Relaxed structures from a DFT study of interstitial Zn in InAlP2 (P-4m2)

They can include metastable forms and reference structures, such as a clean host or a free molecule. Learned potentials proposed many of the starting structures, and made any amorphous part.

A periodic cell (Al12In12P24Zn), relaxed in HSE06:
49
Lattice="-4.0164 -8.0328 -5.6938 4.0164 -8.0328 5.6938 -8.0328 4.0164 5.6938" pbc="T T T"
Al -6.032 -6.051 -2.86
Al -2.003 -10.055 -2.793
Al -1.999 -6.007 -2.794
P -5.914 -4.027 -1.608
P -2.043 -12.081 -1.537
P -6.019 -8.04 -1.531
P -2.022 -8.029 -1.473
P -2 -3.98 -1.547
In -7.871 -4.039 -0.075
In -0.034 -12.061 -0.002
In -8.007 -8.043 0.036
In 0.001 -8.013 0.026
In -3.974 -4.011 0.03
In -0.001 -3.99 0.007
In -4.032 -8.032 0.055
Zn -10.124 -4.011 1.373
P -0.03 -14.078 1.53
P -0.036 -10.05 1.523
P -0.031 -5.994 1.541
P -0.032 -1.974 1.544
P -4.041 -10.055 1.581
P -7.995 -6.032 1.573
P -4.019 -6.012 1.576
P -7.997 -2.033 1.561
P -4.025 -2.005 1.568
Al 1.962 -10.054 2.815
Al -2.015 -10.03 2.838
Al 1.966 -6.004 2.819
Al -6.045 -10.056 2.884
Al -6.01 -6.038 2.886
Al -2.018 -6.007 2.866
Al -6.013 -1.991 2.882
Al -2.022 -2.016 2.862
P -2.06 -8.029 4.142
P 1.805 -8.03 4.059
P -6.052 -12.069 4.174
P -6.035 -8.047 4.18
P -6.035 -4.012 4.162
P -2.026 -4.011 4.173
P -6.007 0.006 4.191
In 3.774 -8.037 5.537
In -4.033 -8.044 5.729
In -0.103 -8.031 5.734
In -4.034 -4.024 5.714
In -0.023 -4.02 5.718
P -4.039 -6.026 7.259
P -0.03 -6.021 7.266
P -4.029 -2.025 7.265
Al -2.035 -6.035 8.568

A periodic cell (Al12In12P24Zn, charge +2), relaxed in DD-RSH-CAM:
49
Lattice="-4.0164 -8.0328 -5.6938 4.0164 -8.0328 5.6938 -8.0328 4.0164 5.6938" pbc="T T T"
Zn -4 -8.026 -2.836
Al -6.08 -5.96 -2.835
P -2.01 -12.074 -1.539
P -6.035 -8.036 -1.533
P -1.961 -8.03 -1.525
P -6.007 -4.005 -1.522
P -2.005 -3.994 -1.538
In -4.013 -12.054 0.011
In -8.009 -4.005 0.023
In -4.003 -4.018 0.02
In -8.082 -8.046 0.093
In -4 -8.034 0.155
P 0.013 -14.031 1.553
P -3.996 -10.079 1.587
P 0.006 -10.066 1.581
P -7.987 -6.012 1.567
P -4 -5.991 1.596
P 0.007 -5.994 1.58
P -7.992 -1.999 1.558
P -4.02 -2.01 1.553
P 0.013 -2.032 1.554
Al -6.004 -10.045 2.864
Al -1.996 -10.042 2.88
Al -9.963 -6.082 2.86
Al -6.002 -6.029 2.884
Al -1.996 -6.029 2.88
Al -2.061 -2.078 2.861
Al -6.004 -2.017 2.865
Al -9.957 -1.946 2.854
P -5.968 -12.054 4.135
P -5.981 -8.044 4.148
P -1.991 -8.036 4.146
P 1.982 -8.037 4.122
P -5.97 0.006 4.133
P -6.018 -4.017 4.156
P -2.004 -4.035 4.168
In -8.004 -7.956 5.628
In -7.998 -0.071 5.625
In -3.98 -8.023 5.709
In 0.003 -8.04 5.702
In -4.01 -4.03 5.712
In -7.934 -4.014 5.791
P -0.001 -6.03 7.236
P -3.998 -6.027 7.261
P -3.992 -2.033 7.272
Al -5.998 -6.025 8.536
Al -1.991 -6.019 8.537
Al -6.003 -2.014 8.543
In -4.003 -4.016 11.255

A periodic cell (Al12In12P24Zn, charge +1, net moment 1 μB), relaxed in DD-RSH-CAM:
49
Lattice="-4.0164 -8.0328 -5.6938 4.0164 -8.0328 5.6938 -8.0328 4.0164 5.6938" pbc="T T T"
Zn -4.018 -8.036 -2.855
Al -6.082 -5.976 -2.851
P -2.016 -12.067 -1.566
P -2.03 -4.002 -1.565
P -6.058 -8.033 -1.531
P -1.972 -8.027 -1.533
P -6.025 -4.006 -1.541
In -8.028 -4.016 0.008
In -4.016 -4.012 0
In -4.01 -8.027 0.128
P -0.008 -14.026 1.522
P -8.014 -2.003 1.541
P -4.028 -2.007 1.543
P 0.003 -2.046 1.523
P -4.01 -10.074 1.572
P -0.011 -10.05 1.56
P -8.004 -6.015 1.561
P -4.006 -5.988 1.581
P -0.006 -6.015 1.563
Al -6.024 -10.041 2.848
Al -9.983 -6.073 2.848
Al -2.054 -2.061 2.843
Al -9.99 -1.96 2.838
Al -6.022 -2.018 2.844
Al -2.006 -10.04 2.863
Al -6.014 -6.023 2.867
Al -1.999 -6.027 2.864
P -5.992 -12.057 4.12
P -6.002 -8.036 4.129
P -2.006 -8.034 4.138
P 1.971 -8.041 4.104
P -6.01 -4.015 4.141
P -6.02 -0.004 4.111
P -2.003 -4.03 4.153
In -8.024 -7.948 5.628
In -8.034 -0.089 5.624
In -4.006 -8.027 5.693
In -0.005 -8.039 5.689
In -4.01 -4.017 5.699
In 0.006 -4.021 5.689
In -7.949 -4.016 5.752
In -4.1 -0.003 5.752
P -4.022 -6.025 7.242
P -0.019 -6.03 7.227
P -4.014 -2.021 7.26
Al -6.028 -6.03 8.522
Al -2.016 -6.028 8.523
Al -6.025 -2.011 8.529
In -4.025 -4.02 11.258

A periodic cell (Al12In12P24Zn), relaxed in DD-RSH-CAM:
49
Lattice="-4.0164 -8.0328 -5.6938 4.0164 -8.0328 5.6938 -8.0328 4.0164 5.6938" pbc="T T T"
Al -6.03 -6.053 -2.862
Al -2.003 -10.066 -2.783
Al -1.998 -5.997 -2.785
P -5.9 -4.027 -1.62
P -2.043 -12.091 -1.538
P -6.019 -8.04 -1.537
P -2.023 -8.029 -1.486
P -1.997 -3.969 -1.549
In -7.858 -4.038 -0.086
In -0.032 -12.064 -0.002
In -8.005 -8.042 0.037
In 0 -8.012 0.022
In -3.969 -4.009 0.034
In 0.001 -3.987 0.008
In -4.032 -8.033 0.054
Zn -10.121 -4.011 1.372
P -0.026 -14.085 1.536
P -0.037 -10.05 1.525
P -0.033 -5.994 1.544
P -4.041 -10.055 1.588
P -7.999 -6.026 1.578
P -4.02 -6.014 1.582
P -8.003 -2.039 1.567
P -4.025 -2.004 1.577
P -0.027 -1.969 1.551
Al -2.014 -10.029 2.837
Al 1.96 -10.05 2.812
Al 1.965 -6.008 2.816
Al -6.045 -10.057 2.887
Al -6.012 -6.039 2.886
Al -2.018 -6.006 2.866
Al -6.016 -1.989 2.882
Al -2.021 -2.017 2.861
P -2.063 -8.029 4.134
P 1.791 -8.029 4.052
P -6.051 -12.07 4.174
P -6.034 -8.047 4.175
P -6.035 -4.011 4.154
P -2.025 -4.01 4.167
P -6.006 0.006 4.187
In 3.764 -8.038 5.529
In -4.032 -8.045 5.731
In -0.111 -8.031 5.737
In -4.034 -4.023 5.712
In -0.024 -4.021 5.72
P -4.04 -6.025 7.265
P -0.03 -6.021 7.275
P -4.028 -2.026 7.27
Al -2.036 -6.035 8.57
